Task: estimate the BLYP result for Mg3Zn2Sn intermetallic (P4/mmm) (remark: doubtful).
Answer: DOS within ~0.4 eV of EF 0.350 states/eV per atom

Q: What does GFN1-xTB (tight binding) give for TiGe3C4 (P3m1)?
A: The elastic Debye temperature θD is 562.5 K.

Task: estimate the DFT-PBEsol result for Be2Zn3CdSe2S2Te2 (P1).
Answer: cell volume per atom 21.8 Å^3/atom

Q: What does BEEF-vdW give for NbTiMo4 intermetallic (P3m1)?
A: The cell volume per atom is 16.2 Å^3/atom.

Q: What does LDA (VWN) give for Hf3SSe5 (P3m1)?
A: The theoretical bandgap energy is 0.33 eV.

Q: What does DFT-r2SCAN give for Mg2Mn2S3Se (R3m) (remark: not the ground state; without LO-TO splitting)?
A: The highest optical phonon frequency at Γ is 381 1/cm.

Q: What does DFT-HSE06 give for Hg6Se4TeS (Cm) (remark: doubtful: it includes the strain energy of another functional's geometry)?
A: The E_form is -0.29 eV per atom.

Q: What does HISS give for barium gallium niobium oxide (Ba2GaNbO6) (Fm-3m) (+1.5% (111) biaxial strain)?
A: The theoretical bandgap energy is 5.41 eV.

Q: What does DFT-PBEsol give for Zr4RuCu intermetallic (Cmmm) (+1% (100) biaxial strain)?
A: The DOS within ~0.2 eV of EF is 0.645 states/eV per atom, the strain energy is 2.223 meV/atom and the mean biaxial stress (tension positive) is 1.893 GPa.

Q: What does PET-OMAD-S (machine-learned potential) give for YGa2AlAs4 (I-42m)?
A: The softest optical mode frequency at q = 0 (negative if unstable) is 51.91 1/cm.

Q: What does DFT-r2SCAN give for InAl5P4As2 (P3m1)?
A: The theoretical bandgap energy is 0.92 eV.

Task: estimate the r²SCAN+D3(BJ) result for PtSSe (P3m1) (remark: doubtful: two programs disagree under rVV10).
Answer: c-axis lattice parameter 20.68 Å

Task: estimate the WC result for tungsten oxide (WO3) (P-421m) (-0.75% (001) biaxial strain).
Answer: strain energy 1.257 meV/atom and mean biaxial stress (tension positive) -2.117 GPa

Task: estimate the DFT-r2SCAN result for BaPtNiAs2 (I-4m2).
Answer: E_form -0.75 eV per atom

Q: What does DFT-PBEsol give for CdAgPO4 (I-4)?
A: The elastic Debye temperature θD is 189.8 K.

Task: estimate the DFT-r2SCAN result for HfZrZn2 (P4/mmm).
Answer: cell volume per atom 18.0 Å^3/atom

Task: estimate the vdW-DF-cx result for NbRuZn intermetallic (P63/mmc).
Answer: cell volume per atom 14.8 Å^3/atom

Task: estimate the AM05+U result for CrSbF6 (R-3).
Answer: largest atomic spin magnetic moment 2.910 Bohr magnetons

Q: What does rev-vdW-DF2 give for Fe2CuPt intermetallic (P4/mmm)?
A: The theoretical bandgap energy is 0.00 eV.

Q: What does DFT-HSE06 give for CaAg5 intermetallic (F-43m)?
A: The DOS within ~0.4 eV of EF is 0.346 states/eV per atom and the frequency of the highest optical mode at Γ in the computed cell is 223.2 1/cm.

Task: estimate the DFT-HSE06 result for titanium vanadium silicide (Ti2VSi3) (Amm2) (under an applied pressure of 12 GPa).
Answer: DOS within ~0.2 eV of EF 0.312 states/eV per atom

Q: What does mBEEF give for Sr2OPo (P4/nmm) (+1.5% shear strain between [001] and [110])?
A: The theoretical lowest direct bandgap is 2.387 eV.

Q: What does DFT-HSE06 give for zirconium palladium antimonide (Zr2PdSb3) (P-4m2) (-1.5% (001) biaxial strain)?
A: The theoretical bandgap energy is 0.00 eV.

Task: estimate the DFT-PBEsol result for cesium calcium magnesium phosphide (Cs2CaMgP2) (P-4m2).
Answer: E_form -0.73 eV per atom